Calculated properties

[r2SCAN+rVV10] FeF3(01-12) at its fivefold site, top Fe atom (originally bonded to 5 F) carrying 1 Cl (the surface has 1 F fewer), 1.33 nm² supercell (remark: a state may be metastable): Bader net atomic charge (NAC) of Fe = 2.04 e, distance the Fe atom is displaced outwards = 0.13 Å, shortest Fe–surface bond length = 1.90 Å, residual coordination number of the Fe atom to the surface = 5